Calculated properties

Task: estimate the PET-MAD-S 1.6+D3(BJ) (machine-learned potential) result for Zr₃Pt₂Se₁₀ [C2/m, monoclinic].
Answer: volume per atom 24.0 Å3/atom

Task: estimate the r2SCAN+D3(BJ) result for MgZn2Se3 [I-4m2].
Answer: volume per atom 23.5 Å3/atom

Q: What does GGA-PBEsol give for SrCaZr₂O₆ [I-42m, tetragonal]?
A: The volume per atom is 13.3 Å3/atom.

Task: estimate the PET-OMAD-S (machine-learned potential) result for PdPtCu₂ [P4/mmm, tetragonal].
Answer: volume per atom 13.1 Å3/atom